First-principles data

| Compound | System | Theory | Bader charge on the reacting W atom in the transition state [e] | Bader charge on the reacting C atom in the transition state [e] | Bader charge on the reacting H atom in the transition state [e] |
|---|---|---|---|---|---|
| bare W(110) | reaction Hf(NMe2)4 → C8H23HfN4* + H* (by C-H scission; Hf(NMe2)4 = tetrakis(dimethylamido)hafnium) at a full inhibitor layer of butanoic acid (bound by nPrCOOH → C4H7O* + O* + ½ H2; 4.0 per nm²), less one molecule per cell,, 1.48 nm² cell | r2SCAN+rVV10 | 0.47 | 0.59 | -0.33 |